HSE06 predicts that the (110) surface of tetragonal CoFePt (I4mm) (3.8 Å film) (remark: doubtful: the cells may be in different spin or electronic states, so their differences needn't come from the stated change) has a total magnetic moment per atom of 1.99 μB/atom.
HSE03 predicts that the (001) surface of monoclinic C3Cr2Hf2 (C2/m) (4.8 Å film) has a total magnetic moment per atom of 0.76 μB/atom.
PBEsol gives orthorhombic MnTiV2 (Immm) an electronic DOS in a window of about ±0.4 eV centered on the Fermi energy of 1.028 states/eV per atom, a Hill-averaged shear modulus G_H of 54.92 GPa, a modulus of elasticity (Hill average) of 150.7 GPa, a ν_VRH of 0.372, a polycrystalline longitudinal sound velocity of 6.387 km s⁻¹ and a speed of sound (shear waves, polycrystal) of 2.882 km s⁻¹.
GFN1-xTB (tight binding) predicts that Zr2SeS (Pc) has a mean atomic volume of 20.9 A^3/atom.
PET-MAD-S 1.6 (machine-learned potential) gives neutral V_{Rh} in orthorhombic GeLa2Rh (Amm2) (24-atom cell, from the pure elements) an energy of formation of 1.52 eV.
r2SCAN+D3(BJ) predicts that rhombohedral CI2Y2 (R-3m) has a cell parameter a of 3.857 Å and a lattice constant c of 31.40 Å.
r2SCAN predicts that Se_{C} (site 2 of 5) in orthorhombic C5MoTa2Zr2 (Imm2) (1 in 15) has an energy of substitution of 1.05 eV.
r2SCAN gives the (110) surface of Hf4Pd (I4/mmm) (4.5 Å film) an E_vac − E_F of 3.90 eV.
LDA gives a neutral vanadium-on-Ti antisite (site 3 of 3) in trigonal C2P2Ti3V (P3m1) (32-atom cell, from the pure elements) (remark: doubtful: it includes the strain energy of another functional's geometry) an energy of formation of 0.78 eV.
HISS predicts that neutral Bi_{Cu} (4-fold site) in cubic BiCu7O12 (Im-3) (40-atom cell) has an electronic DOS in a window of about ±0.4 eV centered on the Fermi energy of 0.238 states/eV per atom.
MS2 gives a neutral La-on-Ag antisite (6-fold site) in LaAg3Sb2 (P-3m1) (36-atom cell) (remark: doubtful: the moment doesn't fit the electron count, so bands are partly filled on this k-mesh) a calculated highest occupied to lowest unoccupied eigenvalue gap of 0.000 eV.
PBEsol predicts that the (0001) surface of hexagonal BaMo3Te3 (P63/m) (6.8 Å film) has a surface energy per unit area of 0.89 J m⁻².
MACE-MPA-0 (machine-learned potential) gives Nb2PtAl3 (R-3m) a Hill-averaged shear modulus G_H of 86.07 GPa, a modulus of elasticity (Hill average) of 217.3 GPa, an elastic constant C11 of 269.1 GPa, an elastic constant C12 of 101.4 GPa, an elastic constant C13 of 88.85 GPa and an elastic constant C33 of 277.1 GPa.
HSE06 gives the (11-20) surface of trigonal GeMn2Rh3 (P-3m1) (8.5 Å film) a total magnetic moment per atom of 1.62 μB/atom.
r2SCAN+D3(BJ) gives a 2D sheet of triclinic CuC2NH2Br (P-1) (2 layers) a valence band maximum below the vacuum level of 4.63 eV.
BLYP gives the (110) surface of LaScAl2 (P4/mmm) (12.5 Å film) (remark: doubtful: it includes the strain energy of another functional's geometry) a surface energy per unit area of 0.69 J m⁻².